Calculated properties

low-density amorphous InGaZnO₄ (4.75 g/cm³), Zn atom (bonded to 4 O; 2.27 Å from the defect) at an O vacancy (charge +2; the missing O was bonded to 2 In and 1 Zn; nearest metals In at 2.2 Å, Zn at 2.3 Å, In at 2.4 Å, Ga at 3.2 Å and In at 3.5 Å) by r2SCAN meta-GGA (remark: such values missed their lab check; a learned potential made the glass; includes a lasting rearrangement of the glass) → QCC C_Q for Zn-67 42.0 MHz, ηQ 0.29
pristine NiAl (110) facet, C atom (bonded to 3 H and Si; one of 3 alike) of intact adsorbed SiHMe3, adsorbed at an areal density of 1.08/nm² by r²SCAN ΔSCF on r²SCAN+rVV10 geometries (remark: not checked against measurements) → initial-state part of the C 1s shift (relative to C bonded to 3 H and Si in gaseous SiHMe3, after adding the adsorbate-free surface's work function) 1.09 eV
HCl/InP(110) (8.2 molecules nm⁻² adsorbed on the clean surface), 1.47 nm² slab cell by r²SCAN+rVV10 (remark: a rebuilt layer, which a real surface needn't reach; this method missed its lab check on level shifts) → surface-modification-induced change in vacuum level relative to the electrostatic potential at the slab center 0.80 eV
reaction ZrI4* → ZrI3* + I* on Si-terminated ZrSi2(021) (axes c < a < b) by r²SCAN+rVV10//rev-vdW-DF2 (remark: this method puts whole depositions too far uphill) → ΔE_rxn (species adsorbed separately) -0.93 eV
non-crystalline In–Ga–Zn oxide with [In]:[Ga]:[Zn] = 5:1:6, O atom (bonded to 1 In and 3 Zn at 1.96 to 2.15 Å), defect-free, melt-quenched sample 1 by r²SCAN with semicore states (remark: such values missed their lab check; a learned potential made the glass) → C_Q (e²qQ/h) of ¹⁷O 3.26 MHz
bare W(110), reaction Hf(MeCp)2Me(OMe) → Hf(MeCp)2(OMe)* + Me* (Hf(MeCp)2Me(OMe) = methoxo(methyl)bis(methylcyclopentadienyl)hafnium) at a full inhibitor layer of butanal (bound by butanal → C4H7O* + ½ H2; 4.0 per nm²), 1.48 nm² cell by rev-vdW-DF2//r²SCAN+rVV10 (remark: not checked against measurements; an unconfirmed saddle) → ETS relative to the separated reactants 2.23 eV, ETS − EIS, with the adsorbed state as initial state (IS) 2.86 eV, inhibitor-induced shift in transition-state energy (inhibited minus uninhibited surface, each at its best site) 4.78 eV
zinc-blende AlAs (F-43m), O on As's site, charge -1, atom: Al with 1 O at 1.98 Å, 3 As at 2.62 to 2.86 Å and 1 Al at 2.75 Å, 2.0 Å from the defect by r²SCAN ΔSCF (remark: such values missed their lab check, which had only other elements) → Al 2p XPS chemical shift relative to the defect-free host 0.04 eV, initial-state contribution to the Al 2p core-level shift relative to the perfect crystal 0.10 eV, ΔEB(Al 2p) due to final-state effects (vs. the pristine host) -0.06 eV
2×1-reconstructed Si(100) with both atoms of each dimer terminated by one H apiece, reaction PH3 → PH2* + H* (opening one of the surface's Si-Si bonds), in-plane cell area 1.18 nm² by HSE06-D3(BJ)//r²SCAN+rVV10 (remark: r2SCAN+rVV10 missed its lab check on barriers) → ETS − EIS, with the adsorbed state as initial state (IS) 1.47 eV, ETS relative to the separated reactants 1.16 eV
Pd2Be (I4/mmm), (001) top surface, current along [100], single crystal with fully diffuse surfaces by r²SCAN + a Boltzmann size-effect model (remark: not checked against measurements; its bulk resistivity comes from a calculation that missed its lab check) → 295 K resistivity of a square nanowire, 5 nm × 5 nm cross-section 15.1 μΩ-cm, 295 K resistivity of a square nanowire, 10 nm × 10 nm cross-section 9.13 μΩ-cm, 295 K resistivity of a square nanowire, 20 nm × 20 nm cross-section 6.04 μΩ-cm
gas-phase dissociation GeMeCl3 → GeMeCl2 + Cl by CCSD(T)//ωB97X-D3(BJ) (remark: not checked against measurements) → bond dissociation energy at 0 K 4.06 eV
α-quartz SiO₂ (P3₂21), pair made of hafnium on the silicon site and boron on the silicon site (HfSi–BSi), charge -1, atom: B with 4 O at 1.46 to 1.49 Å, part of the defect by HSE06 ΔSCF on r²SCAN geometries (remark: such values missed their lab check, which had only other elements) → B 1s core-level shift with respect to B_Si in the -1 charge state -0.40 eV
monoclinic (P21/c) ZrO₂ where Al and Gd occupy 3.12% and 3.12% of the cation sites and compensating vacancies occupy 1.56% of the O sites, unstressed, disorder represented by a single Zr₃₀AlGdO₆₃ quasirandom cell by HSE06 hybrid DFT (remark: not checked against measurements) → tr(ε∞)/3 4.45